DFT results

We ran r2SCAN0 on GaAs (#136) (ε$_{biax}$ = +1.2% in the (001) plane) and found that its theoretical direct band gap is 2.141 eV. As measured, unstrained GaAs (cubic, F-43m) has a band gap of 1.42 eV (direct).